formula, case, functional, remark, ⟨Z*_aa⟩ of Mg [e], "avg. Mg Born effective charge (BEC, bb component) [e]", average c-axis Born charge of magnesium [e], ⟨Z*_aa⟩ of O [e], "avg. O Born effective charge (BEC, bb component) [e]", average c-axis Born charge of oxygen [e]
MgO in the B1 (NaCl) phase, "stress-free, space group Fm-3m, pseudocubic axes a ≤ b ≤ c", PBEsol on r2SCAN+rVV10 geometries, not checked against measurements, 1.96, 1.96, 1.96, -1.96, -1.96, -1.96